Calculated properties

We ran r2SCAN+SOC on PdNiGe (P4/nmm, No. 129) and found that its density of states within about 0.4 eV of the Fermi level is 0.208 states/eV per atom. When the Vac_Zr (q = 0) defect in HfZrBi (I4mm, No. 107) (cell size N_atoms = 27) is calculated with DFT (PBEsol), the density of states within about 0.4 eV of the Fermi level is 0.713 states/eV per atom. We ran DFT-LDA on the Zr_Lu defect in LuCo₃B₂ (P6/mmm, No. 191) (1 in every 6 substituted) and found that its density of states within about 0.4 eV of the Fermi level is 0.578 states/eV per atom. We ran HSE06 hybrid DFT on a neutral H interstitial in Mg2IrAl3 (R-3m) (24-atom cell) and found that its density of states within about 0.4 eV of the Fermi level is 0.278 states/eV per atom. When MoRu₇Co₂ (Cm, No. 8) is calculated with DFT-LDA, the density of states within about 0.4 eV of the Fermi level is 1.051 states/eV per atom. We ran r2SCAN meta-GGA on the Bᵢ (q = 0) defect in TiNiSi₄ (C2/m, No. 12) (cell size N_atoms = 36) and found that its density of states within about 0.4 eV of the Fermi level is 0.288 states/eV per atom. When the Oᵢ (q = 0) defect in Sr₂Au₂Al (Fdd2, No. 43) (cell size N_atoms = 30) is calculated with SOGGA, the density of states within about 0.4 eV of the Fermi level is 0.509 states/eV per atom. When the Cu_Zn defect in Pt₂ZnGa₂ (P3̄m1, No. 164) (1 in every 6 substituted) is calculated with r2SCAN meta-GGA, the density of states within about 0.4 eV of the Fermi level is 0.303 states/eV per atom. We ran BEEF-vdW on AuAg₁₂Sn₆ (R3̄, No. 148) and found that its density of states within about 0.4 eV of the Fermi level is 0.313 states/eV per atom. We ran r2SCAN+D3(BJ) on CaSc2Zn9 (C2/m) and found that its density of states within about 0.4 eV of the Fermi level is 0.508 states/eV per atom. We ran r2SCAN meta-GGA on a neutral P vacancy in BaMnRhP2 (I-4m2) (25-atom cell) and found that its density of states within about 0.4 eV of the Fermi level is 0.600 states/eV per atom, its spin polarisation near the Fermi level is -1.36 %, its net spin moment of the cell is 10.24 μB and its largest spin moment on one atom is 3.491 μB. When RhCuAl2 (Cmme) is calculated with HSE12s, the density of states within about 0.4 eV of the Fermi level is 0.081 states/eV per atom.